{"formula": "Ca2MnNiO6", "sg": "P4/mmm", "xc": "PBEsol", "cell length a [Å]": 3.731, "c lattice constant [Å]": 7.307, "ρ [g/cm3]": 4.732, "⟨d_NN⟩ [Å]": 1.984}